DFT results

r²SCAN predicts that an O atom (bonded to 1 In and 2 Ga; 3.31 Å from the defect) at an O vacancy (charge 0; the missing O was bonded to 2 Ga and 1 Zn; nearest metals Ga at 2.3 Å, Zn at 2.7 Å, Ga at 3.1 Å, Ga at 3.2 Å and Zn at 3.5 Å) in am-InGaZnO$_4$ (remark: not checked against measurements; a learned potential made the glass; includes a lasting rearrangement of the glass; with the core hole its sign may differ) has an O 1s binding energy shift in the initial-state approximation, relative to the O mean in the pristine film of -0.35 eV and a defect-induced initial-state shift in the O 1s binding energy of the same atom of -0.23 eV. HSE06 on r2SCAN+rVV10 geometries predicts that ZrO$_2$:Ca (Pca2₁, 3.12% cation-site substitution, 1.56% of O sites vacant for charge balance) ((001) film at -3% biaxial strain, one quasi-random Zr31CaO63 cell, uniform polarization reversal with the polar and spacer layers swapping roles) (remark: not checked against measurements) has a polarisation switching barrier of 45.0 meV per formula unit. HSE06 (partly with r2SCAN force constants) + T-matrix and Boltzmann transport predicts that Mg on Zr's site in monoclinic ZrO2 (P21/c) (charge -2, no free-carrier scattering, 1e20 defects/cm³) (remark: the same calculation in r2SCAN missed its lab check on dopants that give free carriers; the defect's scattering is probably a little low; the host's anharmonic force constants fit less well than usual) has an average rate of phonon scattering by defects at 1.5 THz from bond-stiffness changes alone of 4.4 ns⁻¹, an average rate of phonon scattering by defects at 2 THz from bond-stiffness changes alone of 21 ns⁻¹, an average rate of phonon scattering by defects at 3 THz from bond-stiffness changes alone of 120 ns⁻¹, an average rate of phonon scattering by defects at 4 THz from bond-stiffness changes alone of 120 ns⁻¹, an average rate of phonon scattering by defects at 6 THz from bond-stiffness changes alone of 110 ns⁻¹ and an average rate of phonon scattering by defects at 8 THz from bond-stiffness changes alone of 130 ns⁻¹. PBE0-D4//rev-vdW-DF2 gives solid W(C2HF2N)(CO)5 (C2HF2N has SMILES [C-]#[N+]C(F)F) (molecular crystal, space group P-1, 2 formula units per primitive cell, hypothetical packing copied from the Cr analogue) (remark: the same calculation in rev-vdW-DF2 missed its lab check on differences between like compounds; melting and decomposition are ignored; this method overstates metal-organics' vapor pressures, on average over tenfold; a very soft mode may overstate the entropy and pressure) a decimal logarithm of the saturated vapour pressure in Pa at -50 °C of -1.4, a decimal logarithm of the saturated vapour pressure in Pa at 0 °C of 2.3, a decimal logarithm of the saturated vapour pressure in Pa at 25 °C of 3.7, a decimal logarithm of the saturated vapour pressure in Pa at 50 °C of 4.9 and a sublimation temperature at 1 Torr vapor pressure of 270 K.